Crystal  System  Functional  Remark  ε(0/-2) − E_VBM, 4H-SiC [eV]  E_C − E(0/-2) for 4H-SiC [eV]  0/-2 CTL referenced to the VBM of amorphous SiO2 [eV]  Trap level (0/-2) below E_C of a-SiO2 [eV]
a C vacancy near the interface of SiO2 on the polar faces of 4H-SiC  1.3 Å into the 4H-SiC from interface 1, the Si face, (0001), of 4H-SiC against SiO2, at a site bonded to 4 Si  hybrid DFT (HSE06)  one site in one model; includes a wider rearrangement of the stack; this method missed its lab check  2.80  0.34  4.96  2.51